Computed values

At the r²SCAN level, the (100) facet of LaBi3 in I4/mmm (t_film = 7.1 Å) shows a specific surface energy of 0.59 J/m².

According to r²SCAN, the (11-20) facet of Ag3Cu2Al2 in R3m (t_film = 4.2 Å) has a specific surface energy of 1.21 J/m².

At the SevenNet-0 (machine-learned potential) level, the (100) facet of Pt4Cu3Sn in I4/mmm (t_film = 8.0 Å) shows a specific surface energy of 1.41 J/m².

According to PBEsol, the (11-20) surface of Sc2Ag2C in R-3m (9.7 Å film) has a specific surface energy of 1.39 J/m².

At the HSE06 level, the (10-10) facet of SrSn2Se3 in P-3m1 (t_film = 3.7 Å) (remark: doubtful: it includes the strain energy of another functional's geometry) shows a specific surface energy of 0.36 J/m².

At the r²SCAN level, the (0001) facet of Ru6Pt in R-3m (t_film = 15.4 Å) shows a specific surface energy of 2.55 J/m².

At the PBEsol level, the (010) facet of Y3Co2Sn3 in C2/m (t_film = 10.8 Å) shows a specific surface energy of 1.59 J/m².

At the WC level, the (001) facet of HfIn2 in I41/amd (t_film = 20.1 Å) (remark: doubtful: it includes the strain energy of another functional's geometry) shows a specific surface energy of 1.33 J/m².

According to HSE06, the (010) facet of Co7Ga3 in C2/m (t_film = 4.0 Å) (remark: doubtful: it includes the strain energy of another functional's geometry) has a specific surface energy of 1.41 J/m².

According to WC, the (110) surface of Sn3GeSe4 in P2/c (10.5 Å film) (remark: doubtful: it includes the strain energy of another functional's geometry) has a specific surface energy of 0.31 J/m².

According to EAM (force field), the (010) facet of TaWMo3 in Cm (t_film = 6.7 Å) has a specific surface energy of 2.26 J/m².

At the HSE06 level, the (10-10) facet of Cs3ClBr2 in P-3m1 (t_film = 17.4 Å) shows a specific surface energy of 0.22 J/m².